Simulation summary

* OH adsorbed on Mo/N-terminated β-Mo2N(001): rev-vdW-DF2 minimum bond length from adsorbed-species oxygen to surface molybdenum 2.16 Å, adsorbate O–H bond length 0.98 Å